Formula & Space group & System & Method & Computed widest gap near the Fermi level [eV] & Computed gap between filled and empty levels [eV] \\
\hline
ordered In0.375Ga0.625Se & #156 & - & SCAN+rVV10 & 0.810 & 0.810 \\
Bi2Sb4STe8 & #1 & In dopant on a Bi site (In_{Bi}) (next to 2 S and 4 Te), substituted fraction x = 1/4 & revM06 & 1.958 & 1.958 \\